First-principles data

Compound; Symmetry; Theory; Remark; Energy of formation [eV per atom]
orthorhombic Br2 Cl2 Hg1 Na2; Cmmm, #65; DFT-r2SCAN; -; -1.46
tetragonal Au1 Pt3 Zn4; P4/mmm, #123; DFT-HSE06; doubtful: it includes the strain energy of another functional's geometry; -0.60
hexagonal Al1 Hf1 Ni6; P-6m2, #187; TM; -; -0.41
hexagonal Al2 Pt4 Y1 Zr1; P-6m2, #187; SCAN; doubtful: it includes the strain energy of another functional's geometry; -1.43